Calculated properties

r2SCAN gives Tl2ZrO3 in P21/m a mass that the first step takes up as Al of 2.5 %.
r2SCAN predicts that La4SnSb2 in I-42d has a mass that the first step takes up as Al of 2.0 %.